Calculated properties

| formula | symmetry | functional | mean atomic volume [Å³ per atom] |
|---|---|---|---|
| Zr2S3 | C2/m | r2SCAN meta-GGA | 20.5 |
| Na2AuN3 | I4/mmm | r2SCAN meta-GGA | 13.9 |
| PbTeI6 | P312, trigonal | rev-vdW-DF2 | 43.1 |
| Fe3PdPt2 intermetallic | Cmmm, orthorhombic | r2SCAN+rVV10 | 13.7 |
| CuBe2BS4 | I-4 | r2SCAN meta-GGA | 14.3 |
| strontium tin selenide Sr2SnSe4 | Ama2, orthorhombic | r2SCAN+rVV10 | 30.1 |
| AcI | P63/mmc | r2SCAN+rVV10 | 36.9 |
| LaB2N3 | Fdd2, orthorhombic | r2SCAN meta-GGA | 12.8 |
| LiSCN | C2/m, monoclinic | r2SCAN+rVV10 | 15.0 |
| U2Hf intermetallic | P6/mmm, hexagonal | r2SCAN meta-GGA | 20.9 |
| KAs4O6(N3) | P6/mmm, hexagonal | r2SCAN+rVV10 | 15.6 |
| bismuth thorium telluride BiThTe | Cmcm, orthorhombic | r2SCAN+rVV10 | 33.1 |
| BaSn2Ge4 | Cmcm | r2SCAN+rVV10 | 25.3 |
| Ba2ZnO2Te | P4/mmm, tetragonal | r2SCAN meta-GGA | 22.2 |
| Pb2CdF6 | P-3m1 | r2SCAN meta-GGA | 15.9 |
| YIrAl | Pnma | DFT (PBE) | 19.3 |